## Zr2Sn intermetallic in Pnma, #62
PET-MAD-S 1.6 (machine-learned potential) results
remark: without LO-TO splitting
maximum zone-center phonon frequency (no LO-TO splitting): 211 1/cm

## Pt5Al6 intermetallic in Immm, #71
MACE-MPA-0 (machine-learned potential) results
remark: without LO-TO splitting
maximum zone-center phonon frequency (no LO-TO splitting): 318 1/cm

## Mn2Nb5 intermetallic in I4/mmm, #139
SevenNet-0 (machine-learned potential) results
remark: without LO-TO splitting
maximum zone-center phonon frequency (no LO-TO splitting): 222 1/cm

## OsIn3 intermetallic in P4_2/mnm, #136
SevenNet-0 (machine-learned potential) results
remark: without LO-TO splitting
maximum zone-center phonon frequency (no LO-TO splitting): 180 1/cm

## KCoO2 (potassium cobalt oxide) in P6_3/mmc, #194
r2SCAN results
remark: without LO-TO splitting
maximum zone-center phonon frequency (no LO-TO splitting): 619 1/cm

## TiCrMn2Rh12 intermetallic in I4/mmm, #139
PET-OMat-S (machine-learned potential) results
remark: without LO-TO splitting
maximum zone-center phonon frequency (no LO-TO splitting): 247 1/cm

## γ-brass Cu9In4, under 10 GPa
r2SCAN results
remark: without LO-TO splitting
maximum zone-center phonon frequency (no LO-TO splitting): 265 1/cm

## ordered Zr0.5Ti0.5Pd in P4/mmm, #123
SevenNet-0 (machine-learned potential) results
remark: without LO-TO splitting
maximum zone-center phonon frequency (no LO-TO splitting): 157 1/cm

## TeAsI in P3m1, #156
rev-vdW-DF2 results
remark: without LO-TO splitting
maximum zone-center phonon frequency (no LO-TO splitting): 208 1/cm

## SrMg2Au2In2 in R-3m
PET-MAD-S 1.6 (machine-learned potential) results
remark: without LO-TO splitting
maximum zone-center phonon frequency (no LO-TO splitting): 262 1/cm

## Ba2Y2Si2O in I4/mmm, #139
MACE-MPA-0+D3(BJ) (machine-learned potential) results
remark: without LO-TO splitting
maximum zone-center phonon frequency (no LO-TO splitting): 371 1/cm

## MnCr4Ir4 intermetallic in Imm2, #44
MACE-MPA-0 (machine-learned potential) results
remark: not the ground state; without LO-TO splitting
maximum zone-center phonon frequency (no LO-TO splitting): 202 1/cm

## CsBiS2 (cesium bismuth sulfide) in R3m, #160
LDA results
remark: without LO-TO splitting
maximum zone-center phonon frequency (no LO-TO splitting): 255 1/cm

## TiNi2Ga intermetallic in P4/mmm, #123
HSEsol results
remark: without LO-TO splitting
maximum zone-center phonon frequency (no LO-TO splitting): 306 1/cm

## ordered LiIn0.5Al0.5Se0.75S1.25 in P1, #1
PET-MAD-S 1.6+D3(BJ) (machine-learned potential) results
remark: without LO-TO splitting
maximum zone-center phonon frequency (no LO-TO splitting): 453 1/cm

## In2Ga2S3Te in Pm
PET-OMat-S (machine-learned potential) results
remark: doubtful: it relaxed to a cell whose proportions differ from the given one's by over 8%; without LO-TO splitting
maximum zone-center phonon frequency (no LO-TO splitting): 334 1/cm